DFT results

Task: estimate the r2SCAN+D3(BJ)-ATM result for monoclinic Y3LuO8 in Cm, monoclinic (remark: doubtful: it includes the strain energy of another functional's geometry).
Answer: formation energy referenced to the C2/m phases of YO2 and LuO2 2.858 meV atom⁻¹

Q: What does AM05 give for monoclinic YLu3O8 in Cm, monoclinic (remark: doubtful: it includes the strain energy of another functional's geometry)?
A: The formation energy referenced to the C2/m phases of YO2 and LuO2 is 1.496 meV atom⁻¹.

Task: estimate the AM05 result for monoclinic YLuO4 in C2/m, monoclinic (remark: doubtful: it includes the strain energy of another functional's geometry).
Answer: formation energy referenced to the C2/m phases of YO2 and LuO2 1.137 meV atom⁻¹